First-principles data

Q: What does PBEsol give for a neutral Ni-on-Si antisite in SrNi3Si2 [P63/mmc] (36-atom cell)?
A: The density of states within about 0.4 eV of the Fermi level is 0.544 states/eV per atom.

Task: estimate the LDA result for monoclinic TaS₂ [#12].
Answer: density of states within about 0.4 eV of the Fermi level 0.489 states/eV per atom

Task: estimate the HSE06 result for the Cl_O defect (site 1 of 2) in six-layer hexagonal BaRuO₃ (1 of 18 replaced).
Answer: density of states within about 0.4 eV of the Fermi level 0.295 states/eV per atom

Q: What does WC give for tetragonal Sc₂In₃ [#83]?
A: The density of states within about 0.4 eV of the Fermi level is 0.714 states/eV per atom.

Task: estimate the PBEsol result for PdNb2S2Se4 [C2/m].
Answer: density of states within about 0.4 eV of the Fermi level 0.217 states/eV per atom

Q: What does r2SCAN give for tetragonal Ti₂Ni [#140]?
A: The density of states within about 0.4 eV of the Fermi level is 1.413 states/eV per atom.

Q: What does r²SCAN+SOC give for Y3RhPd2Sn3 [P31m]?
A: The density of states within about 0.4 eV of the Fermi level is 0.382 states/eV per atom.

Task: estimate the HSE06 result for the Sn_As defect in trigonal In₂GaP₂As [#164] (1 of 4 replaced).
Answer: density of states within about 0.4 eV of the Fermi level 0.326 states/eV per atom

Q: What does PBEsol give for the Cd_Ir defect in tetragonal VIr (1 of 16 replaced)?
A: The density of states within about 0.4 eV of the Fermi level is 0.960 states/eV per atom.

Q: What does HSE06 give for the neutral Hᵢ defect in tetragonal La₂Ir₄AlSn₃ [#115] (simulation box of 30 atoms)?
A: The density of states within about 0.4 eV of the Fermi level is 0.458 states/eV per atom.

Q: What does PBEsol give for the neutral v_Na defect (13-fold site) in monoclinic Na₅GaGe₂ [#11] (simulation box of 32 atoms)?
A: The density of states within about 0.4 eV of the Fermi level is 0.305 states/eV per atom.

Task: estimate the r2SCAN result for the neutral Si_Mo defect in trigonal Ta₃MoSi₂C₆ [#156] (simulation box of 48 atoms).
Answer: density of states within about 0.4 eV of the Fermi level 0.340 states/eV per atom

Q: What does BEEF-vdW give for the neutral Ta_Mo defect in trigonal TaMoS₃Se [#164] (simulation box of 36 atoms)?
A: The density of states within about 0.4 eV of the Fermi level is 0.426 states/eV per atom.

Q: What does MS2 give for TaNbSe8 [P422]?
A: The density of states within about 0.4 eV of the Fermi level is 0.245 states/eV per atom.

Q: What does HSE03 give for the neutral Bᵢ defect in rhombohedral ZrTaC₂ [#166] (simulation box of 32 atoms)?
A: The density of states within about 0.4 eV of the Fermi level is 0.236 states/eV per atom.

Q: What does r²SCAN-L give for TaTi15Ru12Cu4 [Fmmm]?
A: The density of states within about 0.4 eV of the Fermi level is 0.584 states/eV per atom.